Computed values

transition-state theory on r2SCAN+rVV10 run on amorphous HfO₂ film surface with an areal OH density of 6.7/nm², reaction C7H5O2* + H* → PhCOOH at a full inhibitor layer of benzoic acid (bound by PhCOOH + OH* → C7H5O2* + H2O; 5.0 per nm²), supercell area of 1.19 nm² (remark: this method missed its lab check on layers' densities and losses; one patch of a glass that a learned potential made) finished: Arrhenius activation energy of the forward reaction (250 °C) = 0.81 eV, log10 of the prefactor of the forward reaction in s⁻¹ (250 °C) = 13.6, log10 of the rate constant of the forward reaction in s⁻¹ (250 °C) = 5.8, log10 of the reverse rate constant in s⁻¹ (250 °C) = 11.7, Arrhenius activation energy of desorption of the gaseous product (250 °C) = 1.06 eV, log10 of the prefactor of desorption of the gaseous product in s⁻¹ (250 °C) = 19.0